Computed values

- Cu₂HgGeSeS₂Te (space group Cm), with the lattice vectors of Cu₂HgSiSeS₂Te: HISS+SOC calculated minimum vertical band gap 1.066 eV
- Au₂HgSiSe₃Te (space group Cm), with the lattice vectors of Ag₂HgSiSe₃Te: HSE06 (remark: doubtful) calculated minimum vertical band gap 0.496 eV